DFT results

GGA-PBEsol gives CGe2Si5 [I-42m] (remark: without LO-TO splitting) a top optical phonon of 666 cm⁻¹.